First-principles data

formula & symmetry & system & theory & result & measured \\
\hline
C1 Cu1 S2 Ta2 & No. 156 & - & r²SCAN & energy of formation -0.8 eV/atom & - \\
lead dichloride (PbCl$_2$) & No. 11 & - & LAK & calculated smallest direct gap 4.270 eV & PbCl2 (orthorhombic, Pnma): band gap 4.88 eV (298 K) \\
PdIn2 & Fm-3m & - & HSE & energy of formation -0.5 eV/atom & - \\
Ba2C3 & Pnnm & - & GGA-PBEsol & mean electron mass 0.91 m_e & - \\
CsKNa2S2 & P4mm & - & r²SCAN & lattice constant a 4.693 Å; lattice constant c 7.702 Å; density 2.761 g/cm³; mean distance to the nearest neighbour 3.020 Å & - \\
NaLiCdO2 & P3m1 & +3% biaxial strain in the (11-20) plane & r²SCAN+D4 & static permittivity 10 & - \\
Ga1 V1 Zr1 & No. 139 & in the ZrVSn lattice & GGA-PBEsol & density of states within about 0.2 eV of the Fermi level 1.211 states/eV per atom & - \\
Y2NBi & P4/nmm & - & GGA-PBEsol & density of states within about 0.2 eV of the Fermi level 0.111 states/eV per atom & - \\
Ba1 Ge2 Mg4 Si1 & No. 123 & - & HSE12 & volume 23 Å³/atom & - \\
WNbFe & Imma & - & PET-OMat-S (machine-learned potential) & bulk modulus 206 GPa & - \\
InAl4Sb5 & I-4m2 & - & r²SCAN+D3(BJ) & energy of formation -0.2 eV/atom & - \\
Ni1 Pd5 & No. 123 & - & GGA-PBEsol & density of states within about 0.2 eV of the Fermi level 1.745 states/eV per atom; spin polarisation near the Fermi level -34.26 %; shear modulus (Hill average) 68.22 GPa; Young's modulus (Hill average) 184.2 GPa; elastic constant C11 315.2 GPa; elastic constant C12 123.1 GPa & - \\